Simulation summary

Within transition-state theory on r2SCAN+rVV10 (no better than guessing on published processes), the initial uptake of Mo(CO)6 with no inhibitor on 2×1 reconstruction of Si(100) saturated with one Cl per dimer atom, compared against amorphous SiO2 carrying 4.1 OH per nm² (precursor pressure at the surface 10 Pa) (remark: this method missed its lab check on sticking probabilities; first steps on ideal surfaces, not a film's selectivity; one patch of a glass that a learned potential made; the slab has a lower form; this approach missed its lab check on selectivity) is found to have a log10 of the uptake rate on Cl-terminated Si over that on SiO2 (150 °C) of -8.6, a log10 of the uptake rate on Cl-terminated Si over that on SiO2 (250 °C) of -6.6 and a log10 of the uptake rate on Cl-terminated Si over that on SiO2 (350 °C) of -5.3.